Q: What does DD-PBE0 on HSE06 geometries give for Tc on Ge's site in rutile GeO2 (P42/mnm) (charge +2, spin 1/2, about D2h symmetry, nucleus: Ge with 6 O at 1.84 to 1.92 Å, 2.96 Å from the atom with the most spin, mean of 2 alike)?
A: The nuclear quadrupole coupling constant C_Q of ⁷³Ge is 11.6 MHz and the spin density integrated over the atom's Voronoi cell is 0.017 electrons.

Q: What does RPBE//r²SCAN+rVV10 give for the reaction O(surface) + H2S(g) → S(surface) + H2O(g) on initially bare α-quartz SiO2(0001), closed by siloxane bridges, after replacing 3.5 O per nm² by S (1.44 nm² cell) (remark: not checked against measurements)?
A: The ΔE_r averaged over coverage from 0 to this value is 0.95 eV and the avg. reaction energy, initial coverage 2.8 nm⁻², final coverage as stated is 0.18 eV.